We ran PBEsol on RbZnP (space group P6₃/mmc, No. 194) and found that its elastic constant C13 is 10.27 GPa, its elastic constant C33 is 57.22 GPa, its elastic constant C44 is 17.06 GPa, its Poisson's ratio (Hill average) is 0.218, its longitudinal speed of sound in a polycrystal is 4.401 km/s and its transverse speed of sound in a polycrystal is 2.642 km/s.
We ran HISS on CuCd2InS4 (space group I-42m) and found that its elastic constant C13 is 58.37 GPa, its elastic constant C33 is 88.69 GPa, its elastic constant C44 is 34.21 GPa, its Poisson's ratio (Hill average) is 0.342, its longitudinal speed of sound in a polycrystal is 4.535 km/s and its transverse speed of sound in a polycrystal is 2.222 km/s.
When MnRhF6 (space group R-3) is calculated with PBEsol (remark: not the ground state), the elastic constant C13 is 35.31 GPa, the elastic constant C33 is 101.7 GPa, the elastic constant C44 is 14.27 GPa, the largest spin moment on one atom is 3.319 μB, the Poisson's ratio (Hill average) is 0.346 and the longitudinal speed of sound in a polycrystal is 3.357 km/s.
We ran PBEsol on NaLiZnSe₂ (space group P3m1, No. 156) and found that its elastic constant C13 is 17.63 GPa, its elastic constant C33 is 52.54 GPa, its elastic constant C44 is 16.79 GPa, its Poisson's ratio (Hill average) is 0.264, its longitudinal speed of sound in a polycrystal is 3.918 km/s and its transverse speed of sound in a polycrystal is 2.219 km/s.
When RbYSTe (space group R3m, No. 160) is calculated with HISS, the elastic constant C13 is 20.87 GPa, the elastic constant C33 is 66.31 GPa, the elastic constant C44 is 22.65 GPa, the Poisson's ratio (Hill average) is 0.242, the longitudinal speed of sound in a polycrystal is 3.985 km/s and the transverse speed of sound in a polycrystal is 2.325 km/s.
When In₂BiS (space group R3̄m, No. 166) is calculated with r2SCAN (remark: doubtful: it relaxed to a cell whose proportions differ from the given one's by over 8%), the elastic constant C13 is 44.36 GPa, the elastic constant C33 is 72.25 GPa, the elastic constant C44 is 22.02 GPa, the Poisson's ratio (Hill average) is 0.372, the longitudinal speed of sound in a polycrystal is 3.164 km/s and the transverse speed of sound in a polycrystal is 1.428 km/s.
When Cs₂SeCl₄Br₂ (space group I4/mmm, No. 139) is calculated with HISS, the elastic constant C13 is 6.20 GPa, the elastic constant C33 is 14.12 GPa, the elastic constant C44 is 6.03 GPa, the Poisson's ratio (Hill average) is 0.254, the longitudinal speed of sound in a polycrystal is 2.172 km/s and the transverse speed of sound in a polycrystal is 1.247 km/s.
We ran PBEsol on HgSbAs (space group R3m) and found that its elastic constant C13 is 16.46 GPa, its elastic constant C33 is 33.22 GPa, its elastic constant C44 is 12.03 GPa, its Poisson's ratio (Hill average) is 0.297, its longitudinal speed of sound in a polycrystal is 2.341 km/s and its transverse speed of sound in a polycrystal is 1.258 km/s.